a rearranged form of bare C54-TiSi2(001), after adsorbing 11.5 F per nm², 1.57 nm² cell
functional: r2SCAN+rVV10
remark: a rebuilt layer, which a real surface needn't reach
⟨q_Bader⟩ before modification, lifted surface Si bonded to 5 added F: -0.68 e
post-modification mean Bader charge, lifted surface Si bonded to 5 added F: 3.41 e